With DFT (r2SCAN), we obtain for Hf3Fe5P4 in Pm a maximum spin moment within an atomic sphere of 2.83 μB.

Calculations on orthorhombic Ir11Zn6B6 in Pmmm, orthorhombic with DFT (r2SCAN) yield an average interband ε₂ between 800 and 2500 nm of 28.

Calculations on monoclinic PbSnV2O8 in C2/m, monoclinic with r2SCAN + spin-orbit coupling yield a magnitude of the valence-band spin splitting of 0.00 meV, a valence-band spin-splitting strength αv of 0.00 eV Å, a spin splitting ΔCB of 0.00 meV and a conduction-band spin-splitting coefficient α of 0.00 eV Å.

With DFT (r2SCAN), we obtain for tetragonal Sc2Pt9In in P4/mmm, tetragonal a computed electronic band gap of 0.00 eV.

With DFT (r2SCAN), we obtain for cubic SrPtGe in P213, cubic a Ge NQCC (absolute value) of 44.7 MHz and a position of the highest-frequency peak in the germanium NQR spectrum of 7.46 MHz.

Calculations on tetragonal Ag2InGeS4 in I-4, tetragonal with DFT (r2SCAN) yield a mean Bader atomic volume of silver of 22.7 Å³, a mean Bader atomic volume of indium of 19.5 Å³, a mean Bader atomic volume of germanium of 17.2 Å³ and a mean Bader atomic volume of sulfur of 27.5 Å³.

Calculations on orthorhombic RhPd5 in Cmmm, orthorhombic with DFT (r2SCAN) yield an electronic DOS at the Fermi energy of 1.15 per eV per atom.

Calculations on rhombohedral ZrH2S in R3m, rhombohedral with r2SCAN shifted to the HSE06 gap yield a computed excess of the optical onset over the energy gap of 0.19 eV, a direct absorption edge (α = 10 μm⁻¹) of 1.02 eV, a direct optical absorption coefficient α at λ = 589 nm of 24 per μm and a maximum theoretical PV efficiency for a 0.5-micrometer-thick absorber (direct absorption only) of 22.6 %.

With DFT (r2SCAN), we obtain for orthorhombic CaBiTaO5 in Pbca, orthorhombic a formation energy of -2.67 eV/atom.

Calculations on orthorhombic Zn2SiAs3 in Imm2, orthorhombic with DFT (r2SCAN) yield a bare plasma frequency ωpl of 3.35 eV, an rms band velocity at the Fermi level of 7.01 ×10⁵ m/s, an interconnect figure of merit ρλ of 32.1 ×10⁻¹⁶ Ω m², a minimum plasma frequency of 0.91 eV, an ωp,max of 5.59 eV and a resistivity–mean free path product along the best axis of 11.9 ×10⁻¹⁶ Ω m².

Calculations on triclinic KCoFe2Cl8 in P1, triclinic with r2SCAN+U+rVV10 yield a magnetisation μ0M of 0.23 T.

Calculations on Cs2VI5Cl in Cm with r2SCAN+U+rVV10 yield a magnetisation μ0M of 0.033 T and a spin polarization of the density of states at the Fermi level of 74 %.

With DFT (r2SCAN), we obtain for hexagonal LaRu2Zn3 in P6/mmm, hexagonal a volume per atom of 17.1 Å^3/atom.

Calculations on hexagonal Hf6CoZn2 in P-62m, hexagonal with DFT (r2SCAN) yield a 5d-projected electron count per Hf site in the occupied bands of 3.2, an occupied Hf 5d band center relative to the Fermi level of -1.65 eV, a 3d-projected electron count per Co site in the occupied bands of 7.9, an occupied Co 3d band center relative to the Fermi level of -2.15 eV, a 3d-projected electron count per Zn site in the occupied bands of 9.9 and an occupied Zn 3d band center relative to the Fermi level of -7.00 eV.

Calculations on Sr2MgAg4In3 in P-4m2 with DFT (r2SCAN) yield a ρλ figure of merit along the worst transport axis of 27.8 ×10⁻¹⁶ Ω m².

Calculations on monoclinic Li2HfO3 in C2/c, monoclinic with r2SCAN shifted to the HSE06 gap yield a long-wavelength refractive index of 1.89, an electronic dielectric constant of 3.57, a n(589 nm) of 1.92, an optical anisotropy Δn in the long-wavelength limit of 0.055, a birefringence at 589 nm of 0.058 and an Abbe's number of 49.

Calculations on tetragonal Cu5AuGe2 in I4/mmm, tetragonal with DFT (r2SCAN) yield a CIELAB lightness L* of 83, a CIE a* of 11, a yellowness (b*) of 15 and a C* value in CIELAB color space of 19.

Calculations on monoclinic K3Cu2CrCl9 in C2/m, monoclinic with r2SCAN+U yield a magnetisation μ0M of 0.13 T and a spin polarization of the density of states at the Fermi level of -100 %.

Calculations on orthorhombic HfZr2Cu4Si4 in Immm, orthorhombic with DFT (r2SCAN) yield an interband ε2 at 0.5 eV of 47, an interband ε2 at 0.75 eV of 22, an interband ε2 at 1 eV of 22, an interband ε2 at 1.25 eV of 19, an interband ε2 at 1.5 eV of 17 and an interband ε2 at 2 eV of 20.

With r2SCAN+rVV10, we obtain for monoclinic RbTl2U3Se8 in Cm, monoclinic a 5f-projected electron count per U site in the occupied bands of 2.8, an occupied U 5f band center relative to the Fermi level of -0.93 eV, a 4p-projected electron count per Se site in the occupied bands of 4.4 and an occupied Se 4p band center relative to the Fermi level of -2.33 eV.

With DFT (r2SCAN), we obtain for hexagonal SrRh3B2 in P6/mmm, hexagonal a bulk modulus K of 197 GPa.

With r2SCAN+rVV10, we obtain for trigonal Ca2O(OH)2 in P-3m1, trigonal an E_above_hull of 29 meV atom⁻¹, a cohesive energy Ec of 4.90 eV/atom and a ρ of 2.64 g/cm3.

With DFT (r2SCAN), we obtain for tetragonal Ca3ScPt4 in P4/mmm, tetragonal a DOS at the Fermi level (SOC included) of 0.41 per eV per atom and a cohesive energy Ec including the spin-orbit interaction of 4.83 eV/atom.

With DFT (r2SCAN), we obtain for Y2NiRuZn in Imm2 a wavelength of the reflectance dip of 580 nm and a minimum reflectance of the dip of 49 %.

Calculations on TmAu4 in I4/m with DFT (r2SCAN) yield a bulk modulus K of 133 GPa.

Calculations on AgIn4Sn4 in I-42m with DFT (r2SCAN) yield an abs. cross section per particle volume (small sphere in water, 400–700 nm) of 6.8 μm²/μm³ and an abs. cross section per particle volume (small sphere in water, 700–1350 nm) of 2.0 μm²/μm³.

Calculations on monoclinic SrMg9Zn3 in C2/m, monoclinic with DFT (r2SCAN) yield a volume per atom of 21.7 Å^3/atom.

Calculations on tetragonal Ba3Ti2O6 in I4/mmm, tetragonal with r2SCAN+U yield a bare plasma frequency ωpl of 1.88 eV, an rms band velocity at the Fermi level of 3.86 ×10⁵ m/s, an interconnect figure of merit ρλ of 54.4 ×10⁻¹⁶ Ω m², a minimum plasma frequency of 0.06 eV, an ωp,max of 2.30 eV and a resistivity–mean free path product along the best axis of 36.3 ×10⁻¹⁶ Ω m².

Calculations on hexagonal Cr4SnGeC2 in P-6m2, hexagonal with DFT (r2SCAN) yield a DOS at the Fermi level (SOC included) of 0.49 per eV per atom.

With hybrid DFT (HSE06), we obtain for cubic Ag6MgBr8 in Fm-3m, cubic a computed electronic band gap of 2.19 eV.

With r2SCAN+U, we obtain for triclinic K2HgPu3O12 in P-1, triclinic a magnetisation μ0M of 0.074 T.

With DFT (r2SCAN), we obtain for monoclinic MgZn4Ga5 in C2/m, monoclinic a volume per atom of 17.8 Å^3/atom.